Computed values

MoVS2Se2 (P-6m2), -0.75% biaxial strain in the (0001) plane by PBE+D3(BJ) -> net spin moment 0.11 μ_B/atom
Sr2FeCuO6 (strontium iron copper oxide) (Fm-3m, No. 225) by revPBE -> net spin moment 0.34 μ_B/atom